Calculated properties

r²SCAN predicts that a (013)-oriented surface of CrSn₄Ti (space group F222) has an E_surf of 0.83 J/m2.
GGA-PBEsol predicts that Be₃NiO (space group P-4m2) has a net magnetic moment μ of 0.00 μ_B/atom.
r²SCAN predicts that a (120)-oriented surface of ReSiTa₂ (space group P4₂/n) has a work function φ of 4.28 eV.
G0W0 from r²SCAN (with r²SCAN's spin-orbit coupling added) predicts that S₂Sb (space group P2₁) has a computed G0W0+SOC direct band gap of 1.94 eV and a computed energy difference between the lowest direct and fundamental quasiparticle gaps (G₀W₀ including spin–orbit coupling) of 0.04 eV.
r²SCAN predicts that Ti8Si (space group P-3m1) has a ΔEf of -0.18 eV/atom.
r²SCAN gives Cu2TiO4 (space group P2/m) a volume per atom of 10.7 Å^3/atom.
r²SCAN predicts that As₄Ba₂La₂Ni (space group P2₁/m) has a ΔEf of -1.33 eV/atom.
r²SCAN+DMFT at 600 K with J = 0.9 eV and a fixed double counting predicts that Mn₄NbTi (space group P6₃mc) (j: 0.9, double counting: fixed, bands: r2scan, kelvin: 600) has a magnetic-ion PDOS normalized to the total DOS at the poorer DMFT gap edge (0 when the gap is absent or determined by a wide band) of 0.00 %.
r²SCAN predicts that B₆LiNa₅O₁₂ (space group P1) has a net magnetic moment μ of 0.00 μ_B/atom.
r²SCAN+U gives Cu2NiO3 (space group P-1) a volume per atom of 9.7 Å^3/atom.
r²SCAN predicts that AuLaPt (space group P-62m) has a ΔEf of -0.92 eV/atom.
r²SCAN+U gives MgO₄Ti₃ (space group Fm-3m) a volume per atom of 12.9 Å^3/atom.